Computed values

rhombohedral Am6 Np1 O12 (space group R3̄, no. 148)
functional: DFT (r2SCAN)
saturation magnetization: 1.50 T